{"compound": "amorphous-phase InGaZnO4", "system": "Zn atom (neighbours O at 1.95, 1.96 and 2.01 Å; H at 1.64 Å; nearest metal Ga at 2.83 Å; 1.64 Å from the defect) at interstitial H (charge -1; as H on metal; nearest metals Zn at 1.7 Å, Ga at 1.7 Å, Ga at 3.1 Å, In at 3.4 Å and In at 3.4 Å)", "method": "r²SCAN ΔSCF", "remark": "not checked against measurements; a learned potential made the glass; usually not the lowest form at this charge; includes a lasting rearrangement of the glass; without the cell's charged background, about 0.2 eV higher per unit of positive charge", "Zn 2p core-level binding energy shift relative to the Zn average in the defect-free film [eV]": 0.16}
{"compound": "ZnO", "system": "H interstitial defect adjacent to a H interstitial defect, charge 0, atom: Zn with 4 O at 1.94 to 2.02 Å, 2.0 Å from the defect", "method": "r²SCAN ΔSCF", "remark": "such values missed their lab check, which had only other elements", "change in zinc 2p binding energy from its perfect-crystal value [eV]": 0.16, "initial-state term of ΔEB(Zn 2p) (defective minus perfect crystal) [eV]": 0.18, "ΔEB(Zn 2p) due to final-state effects (vs. the pristine host) [eV]": -0.02}
{"compound": "a-InGaZnO (In:Ga:Zn = 1:3:6)", "system": "Zn atom (neighbours O at 1.89, 1.90 and 1.98 Å; nearest metal Ga at 2.71 Å; 2.4 Å from the defect) at an O vacancy (charge +2; the missing O was bonded to 1 Ga and 3 Zn; nearest metals Zn at 1.9 Å, Zn at 2.4 Å, Ga at 2.8 Å, Zn at 3.0 Å and Zn at 3.1 Å)", "method": "r²SCAN ΔSCF", "remark": "not checked against measurements; a learned potential made the glass; without the cell's charged background, about 0.2 eV higher per unit of positive charge", "Zn 2p core-level binding energy shift relative to the Zn average in the defect-free film [eV]": 0.49}
{"compound": "amorphous GaZnO_x (Ga/Zn = 1/5)", "system": "Zn atom (neighbours O at 1.92, 1.95, 1.95 and 2.18 Å; nearest metal Zn at 2.84 Å; 3.42 Å from the defect) at an O vacancy (charge +2; the missing O was bonded to 4 Zn; nearest metals Zn at 2.3 Å, Zn at 2.7 Å, Zn at 2.8 Å, Zn at 3.4 Å and Zn at 3.7 Å)", "method": "LAK ΔSCF on r²SCAN geometries", "remark": "not checked against measurements; a learned potential made the glass; without the cell's charged background, about 0.2 eV higher per unit of positive charge", "Zn 2p core-level binding energy shift relative to the Zn average in the defect-free film [eV]": -0.13}